Calculated properties

r²SCAN+rVV10 and r²SCAN predicts that Sr2CaTe3 in Immm has a band center of the strongest IR absorption of 128 1/cm, an IR intensity of the most intense mode of 290 km/mol, an infrared intensity sum of 1167 km/mol and a highest polar longitudinal optical phonon frequency of 198 1/cm.
r2SCAN gives triclinic GaInS2Se2Zn in #1 (remark: signs depend on the cell's orientation) an optical-phonon contribution to the Pockels tensor element r41 of -0.79 pm/V, an optical-phonon contribution to the Pockels tensor element r52 of -0.73 pm/V, an optical-phonon contribution to the Pockels tensor element r63 of -0.36 pm/V, an optical-phonon contribution to the Pockels tensor element r43 of -0.20 pm/V, an optical-phonon contribution to the Pockels tensor element r11 of -0.21 pm/V and an optical-phonon contribution to the Pockels tensor element r53 of -0.23 pm/V.
r²SCAN + SOC gives mobile electrons in orthorhombic Na2O3Pt in #70 a Seebeck coefficient at 600 K and a carrier concentration of 1e+18 cm⁻³ of -726 uV/K, a Seebeck coefficient at 600 K and a carrier concentration of 1e+19 cm⁻³ of -527 uV/K, a Seebeck coefficient at 600 K and a carrier concentration of 1e+20 cm⁻³ of -330 uV/K and a Seebeck coefficient at 600 K and a carrier concentration of 1e+21 cm⁻³ of -143 uV/K.
r²SCAN+rVV10 predicts that rhombohedral Bi4Se3Te3 in #160 has a root-mean-square displacement of bismuth along the c axis at 298 K of 0.131 Å, a Bi RMS displacement ⊥ c at 298 K of 0.107 Å, a root-mean-square displacement of tellurium along the c axis at 298 K of 0.120 Å, a Te RMS displacement ⊥ c at 298 K of 0.104 Å, a root-mean-square displacement of selenium along the c axis at 298 K of 0.113 Å and a Se RMS displacement ⊥ c at 298 K of 0.101 Å.
r²SCAN+rVV10 and r²SCAN gives AgHg2AlSe4 in I-42m (remark: signs depend on the cell's orientation) an e14 of -0.64 C m⁻² and an e36 of -0.26 C m⁻².
r²SCAN+U gives MnFeP4O12 in C2/c a Mn root mean square displacement (1D RMSD) at 0 K of 0.045 Å, a Fe root mean square displacement (1D RMSD) at 0 K of 0.043 Å, a P root mean square displacement (1D RMSD) at 0 K of 0.042 Å and an O root mean square displacement (1D RMSD) at 0 K of 0.062 Å.
r2SCAN predicts that tetragonal BaNNbO2 in #99 (at 300 K) has a κL along a of 11 W/mK, a lattice thermal conductivity along [010] of 11 W/mK and a κph ∥ c of 7.5 W/mK.
r2SCAN gives tetragonal Os2PrSi2 in #139 a high-energy cut-off of the phonon spectrum of 51 meV.
r²SCAN+rVV10 gives SrAl2Sb2 in R-3m a Sr root mean square displacement (1D RMSD) at 298 K of 0.110 Å, an Al root mean square displacement (1D RMSD) at 298 K of 0.108 Å and a Sb root mean square displacement (1D RMSD) at 298 K of 0.101 Å.
HSE06 + SOC predicts that mobile holes (h⁺) in orthorhombic CuKSe3Zr in #63 has a Seebeck coefficient at room temperature and a carrier concentration of 1e+18 cm⁻³ of 453 uV/K, a Seebeck coefficient at room temperature and a carrier concentration of 1e+19 cm⁻³ of 261 uV/K, a Seebeck coefficient at room temperature and a carrier concentration of 1e+20 cm⁻³ of 98 uV/K and a Seebeck coefficient at room temperature and a carrier concentration of 1e+21 cm⁻³ of 31 uV/K.
r2SCAN gives α-SV3 a ΔHf of -0.62 eV atom⁻¹.
r²SCAN+U and HSE06 gives rhombohedral CrO24P6Ta3 in #146 a single-crystal elastic constant C11 of 144 GPa, a single-crystal elastic constant C12 of 22.5 GPa, a single-crystal elastic constant C13 of 50.0 GPa, a single-crystal elastic constant C33 of 74.9 GPa, a single-crystal elastic constant C44 of 59.0 GPa and a single-crystal elastic constant C14 of -12.1 GPa.
r2SCAN predicts that Sr2PtTiO6 in P21/c has a Sr root mean square displacement (1D RMSD) at 0 K of 0.041 Å, a Pt root mean square displacement (1D RMSD) at 0 K of 0.024 Å, a Ti root mean square displacement (1D RMSD) at 0 K of 0.038 Å and an O root mean square displacement (1D RMSD) at 0 K of 0.058 Å.
r2SCAN gives rhombohedral lithium orthotellurate in #148 a conduction-band Fröhlich electron–phonon coupling constant of 2.69, a polaronic binding energy of a conduction electron of 208 meV, an electron polaron effective mass of 1.0 mₑ, a Frohlich coupling strength for holes of 9.57 and an average LO phonon energy of 74 meV.
r²SCAN + SOC predicts that mobile holes (h⁺) in orthorhombic barium tungstate in #63 has a maximum power factor per unit relaxation time (PF/τ) at room temperature of 27 ×10¹⁰ W/(m K² s), a maximum power factor per unit relaxation time (PF/τ) at 600 K of 43 ×10¹⁰ W/(m K² s) and a maximum power factor per unit relaxation time (PF/τ) at 900 K of 49 ×10¹⁰ W/(m K² s).
HSE06 + SOC predicts that mobile electrons in rhombohedral CaHgO2 in #166 has a Seebeck coefficient at 900 K and a carrier concentration of 1e+18 cm⁻³ of -736 uV/K, a Seebeck coefficient at 900 K and a carrier concentration of 1e+19 cm⁻³ of -538 uV/K, a Seebeck coefficient at 900 K and a carrier concentration of 1e+20 cm⁻³ of -341 uV/K and a Seebeck coefficient at 900 K and a carrier concentration of 1e+21 cm⁻³ of -155 uV/K.
r²SCAN+rVV10 gives CsAg5Te3 in P42/mnm a shortest Ag–Te bond length of 2.77 Å and a shortest Cs–Te bond length of 3.84 Å.
r²SCAN + SOC gives mobile holes (h⁺) in cubic BaO6SnSrZr in #216 a Seebeck coefficient at 600 K and a carrier concentration of 1e+18 cm⁻³ of 807 uV/K, a Seebeck coefficient at 600 K and a carrier concentration of 1e+19 cm⁻³ of 609 uV/K, a Seebeck coefficient at 600 K and a carrier concentration of 1e+20 cm⁻³ of 410 uV/K and a Seebeck coefficient at 600 K and a carrier concentration of 1e+21 cm⁻³ of 214 uV/K.
r2SCAN gives monazite-type yttrium orthophosphate an electronic dielectric constant of 3.28, a lattice contribution to the static dielectric constant of 8.39, a refr. index of 1.81, a Δn of 0.059, a normal-incidence reflectance below the band gap of 0.083 and an electronic polarisability of 7.01 Å³ per formula unit. When YPO4 (I41/amd) is measured, the refractive index is 1.72. When YPO4 (xenotime, I41/amd) is measured, the size of the birefringence is 0.095 (at 589 nm).
r2SCAN predicts that tetragonal GeSi3 in #115 has a mean coefficient of linear thermal expansion at 1000 K of 4.9 ppm/°C and a mean coefficient of linear thermal expansion at 1300 K of 5.0 ppm/°C.
HSE06 + SOC gives mobile electrons in tetragonal Br5RbSn2 in #140 a maximum power factor per unit relaxation time (PF/τ) at room temperature of 7.3 ×10¹⁰ W/(m K² s), a maximum power factor per unit relaxation time (PF/τ) at 600 K of 20 ×10¹⁰ W/(m K² s) and a maximum power factor per unit relaxation time (PF/τ) at 900 K of 34 ×10¹⁰ W/(m K² s).
r2SCAN gives hexagonal lithium peroxide in #189 (at 300 K) a phononic part of the thermal conductivity of 8.1 W/mK, a kL (no isotope scattering) of 8.1 W/mK, a κph with boundary scattering for 100 nm grains of 7.1 W/mK, a phonon thermal diffusivity Dph of 2.1 mm²/s, a heat capacity at constant volume (Cv) of 3.80 MJ/(m³ K) and an anharmonic linewidth/frequency (heat-capacity-weighted, %) of 5.0.
r2SCAN predicts that tetragonal CuDyOSe in #129 has a shortest Dy–O bond length of 2.23 Å and a shortest Cu–Se bond length of 2.50 Å.
r2SCAN predicts that rhombohedral CaIr2O12Sr7 in #155 has a V/N of 14.6 Å^3/atom.